- diffusion of the Si self-interstitial along the Σ5 (310)[001] symmetric tilt grain boundary in fluorite NiSi2: PBEsol (remark: not checked against measurements; the defect's lowest form includes an antisite, and might come apart) segregation energy relative to the same defect in bulk NiSi2 (negative = favourable) -3.06 eV